First-principles data

DFT (r2SCAN) predicts that rhombohedral ordered Al0.5Ga0.5 [R-3m] (keeping the MgGa lattice) has a resistivity times mean free path, ρλ (in the basal plane) of 6.542 10⁻¹⁶ Ω m².
DFT (r2SCAN) predicts that tetragonal TaAgNiCu [I-4m2] has a resistivity times mean free path, ρλ (in the basal plane) of 13.12 10⁻¹⁶ Ω m² and a resistivity times mean free path, ρλ (along c) of 17.56 10⁻¹⁶ Ω m².